Calculations on a Ru dopant on an Al site in 2H-AlN (charge 0, spin 1/2, about C1 symmetry, nucleus: Ru with 4 N at 2.01 to 2.10 Å, part of the defect and with the most spin) with HSE06 hybrid DFT (remark: not checked against measurements) yield a CQ(¹⁰¹Ru) of -132 MHz and an EFG asymmetry (Vxx − Vyy)/Vzz of 0.70.